First-principles data

compound	space group	case	method	remark	mean electron mass [electron masses]
MgZnS2	#26	-	PBEsol	-	0.21
C6Cl4O2	#14	(001) biaxial strain, ε = +0.75%	rVV10	doubtful	3.61
C6H10F6N2Si	#13	at a pressure of 2 GPa	r2SCAN+D3(BJ)	-	1.97
C4O2S4	#14	at a pressure of 0.5 GPa	HISS	-	1.89